RuSmGe in P4/nmm, no. 129; r2SCAN; formation energy -0.75 eV atom⁻¹
Re5WHf2Y (310) in C2221, no. 20; r2SCAN; E_surf 2.74 J/m^2
Bi2CuO4 in P4/ncc, (102) surface; r2SCAN; E_surf 0.63 J/m^2
Pt2Te in P63/mmc, no. 194; r2SCAN; shear modulus G 47 GPa; E 128 GPa
Sn2ZnPd3La6 in Amm2, no. 38; r2SCAN; calculated E_gap 0.00 eV
Al2Fe2Mn in Cmmm, no. 65; r2SCAN; atomic volume 13.1 A^3/atom
AlInO3 in P63/mmc, no. 194; a search for surface states (r²SCAN); calculated band gap narrowing due to unoccupied surface states 0.57 eV; calculated in-gap extent of occupied surface states above the bulk VBM 0.64 eV; calculated total in-gap energy width of surface states 1.21 eV
MgHf4MoN6 in C2/m; r2SCAN; shear modulus G 158 GPa; E 396 GPa
Rh3Si in I4/mcm, no. 140; r2SCAN; formation energy -0.51 eV atom⁻¹
Bi18GdSb5Se36 in Pm, no. 6; HSE06; calculated E_gap 1.19 eV
Sn3Mg3Sb2I12 (0001) in P3m1, no. 156; r²SCAN+rVV10; E_surf 0.12 J/m^2
Ba8K4SbAs3O4 in P1, no. 1; HSE06; calculated E_gap 1.85 eV
GaAcAs2 in Pnma, no. 62; HSE06; atomic volume 27.1 A^3/atom
α-strontium metasilicate; G₀W₀@r²SCAN; bandgap calculated with G0W0 7.88 eV
AlMgSi2Te6 in P312, no. 149; r2SCAN; magnetization M 0.00 μB/atom
FeMnSi in P-62m, no. 189, double counting: fixed, kelvin: 600; r²SCAN+DMFT at 600 K with a fixed double counting; percentage of magnetic-ion-derived states at the poorer edge of the DMFT gap E_g, reported as 0 if E_g is zero or set by a wide band 0.00 %